First-principles data

EAM (force field) run on AuCuPd₈ in Cmmm finished: atomic volume = 14.7 Å^3/atom
DFT-HSE06 run on NbMoZrN₃ in P3m1 finished: atomic volume = 10.7 Å^3/atom